At the r2SCAN meta-GGA level, Mn2Al2O7 [P2/m] shows a bulk modulus K of 209 GPa.
According to r2SCAN+rVV10, silver cadmium iodide [I$\bar{4}$2m, #121] has a bulk modulus K of 18 GPa.
At the r2SCAN meta-GGA level, ZrTi$_{3}$Mn$_{8}$ [P3m1, #156] shows a bulk modulus K of 84 GPa.
At the r2SCAN meta-GGA level, CdPo [P63mc] shows a bulk modulus K of 35 GPa.